Calculated properties

- bare Cu2O(111), reaction TiCl4 → TiCl3* + Cl* (dissociative adsorption), 1.24 nm² cell: r2SCAN+rVV10 (remark: not checked against measurements) reaction energy from separated reactants to product at the most stable site found -3.51 eV
- reaction Zr(CH3)2(Cp)* → Zr(CH3)(Cp)* + CH3* on Al-terminated D023-ZrAl3(110): rev-vdW-DF2 (remark: this method puts whole depositions too far uphill) reaction energy for separately adsorbed reactants and products -0.38 eV
- monoclinic Ga2O3, N atom occupying an O lattice site next to H at an interstitial site, O sublattice position coordinated by 3 Ga atoms, mean separation 1.87 Å, total spin magnetization 1 μB (charge state +1), 0 μB (charge state 0), metastable state of the 0 defect: r2SCAN + one-dimensional multiphonon theory with HSE06 coupling (remark: one charge is never the lowest (negative U); other routes probably dominate; such values missed their lab check badly, and real capture can be far faster) electron capture cross section by direct multiphonon emission at 300 K for the defect in charge state +1 8.3e-17 cm²
- pristine Mo(110), band of the antisymmetric C-H stretch of CH3 bonded to Si (2 modes per cell) at the reacting site after the step SiHMe3 → SiMe3* + H*, cell area 1.1 nm²: GGA-PBEsol (remark: such values missed their lab check in r2SCAN+rVV10; the product may have lower forms) intensity-weighted mean harmonic frequency 3035 cm⁻¹
- zinc-blende GaAs [F-43m], As on Ga's site next to As on Ga's site, charge +2: r²SCAN net atomic charge from Bader analysis for one As atom 1.1 Å from the center of the defect -0.31 e, average Bader charge of 2 As atoms 2.3 Å from the defect center 0.10 e, average Bader charge of 4 As atoms 3.3 Å from the defect center -0.46 e, net atomic charge from Bader analysis for one Ga atom 3.3 Å from the center of the defect 0.65 e, net atomic charge from Bader analysis for one Ga atom 3.5 Å from the center of the defect 0.67 e, average Bader charge of 2 As atoms 4.5 Å from the defect center -0.48 e
- free-standing (-111) slab of monoclinic (P21/c) ZrO2 with 6 cation layers, 2 H2O per face per 44 Å² cell, 2 La_Zr and 1 O vacancy, surface-layer dopants: r2SCAN+rVV10 (remark: this method missed its lab check; includes a lasting rearrangement of the host) E_seg vs. slab center (negative favors segregation) -1.087 eV per La
- α-quartz SiO2(10-10) with 7.6 vicinal silanols per nm², etch step (*O)2SiF2 + H2O(g) → (*O)SiF2(OH) + *OH (H2O breaking the Si-O back bond; once the site has reacted with 1 HF), 1.31 nm² cell: transition-state theory on RPBE//r2SCAN+rVV10 (remark: r2SCAN+rVV10 missed its lab check on barriers; a higher saddle may lie on the way) log₁₀[r(1 Torr, 25 °C)/s⁻¹] for reaction from the gas phase (r per free site) -15.6, log₁₀[r(1 Torr, 250 °C)/s⁻¹] for reaction from the gas phase (r per free site) -8.3, log₁₀[r(1 Torr, 600 °C)/s⁻¹] for reaction from the gas phase (r per free site) -4.4, log₁₀[k(25 °C)/s⁻¹] for reaction from the adsorbed complex -9.3, log₁₀[k(250 °C)/s⁻¹] for reaction from the adsorbed complex -0.3
- intermediate in the aqueous cleavage of the Si-C bond of SiF3-C6H5 (a cluster model of a low-k film, as made or after a plasma) by acid hydrolysis with H3O⁺, 3 further explicit waters, etchant at 1 mol/L, associative path; at this point: adduct: B3LYP-D4/C-PCM interatomic distance r(Si-C) for the bond to the departing group 1.850 angstrom, Si–O bond distance (new bond) 1.994 angstrom, ∠(new ligand–central atom–leaving group) 91 °
- Ti5Si3 [P63/mcm], Sb migration by the vacancy mechanism, starting from Sb on Ti's site and a vacancy of Ti, whose lowest pair has Sb moved to Si's site: r²SCAN m_Sb, lowest-energy state 0 μB, ground-state relaxation volume -1.4 Å3, minimum Sb-Ti distance in the ground state 2.66 angstrom, minimum Sb-Si distance in the ground state 2.79 angstrom
- wurtzite AlN [P63mc], Hf on Al's site next to Li on Al's site, charge +1, spin 1, about Cs symmetry, nucleus: N with 3 Al at 1.89 to 1.91 Å and 1 Li at 2.14 Å, with the most spin, mean of 2 alike: HSE smallest-magnitude principal value of the ¹⁴N hyperfine tensor -7.86 MHz, intermediate-magnitude principal value of the ¹⁴N hyperfine tensor -8.08 MHz, ¹⁴N hyperfine A-tensor eigenvalue with the largest absolute value 45.4 MHz, core-polarization contribution to the ¹⁴N isotropic hyperfine coupling constant -17.6 MHz
- monoclinic HfO2 [P21/c, #14], vanadium atom occupying a Hf lattice site, charge -1, spin 1, about C1 symmetry, nucleus: O with 2 Hf at 2.02 to 2.08 Å and 1 V at 2.05 Å, 2.05 Å from the atom with the most spin: r2SCAN on HSE06 geometries ¹⁷O quadrupolar coupling constant CQ -1.90 MHz, site spin magnetisation (Voronoi-cell integration) 0.030 electrons
- alpha-Al2O3 [R-3c], Ta on Al's site, net spin 2 μB at charge 0 and 3 μB at charge -1: DD-r2SCAN (remark: such values missed their lab check) vertical emission energy for radiative electron capture at charge state 0 1.23 eV, vertical electron photoionization energy of the defect in charge state -1 3.49 eV, photon energy of vertical emission on hole capture at charge -1, if radiative 6.66 eV, vertical absorption energy for exciting a valence band electron to the defect at charge 0 8.92 eV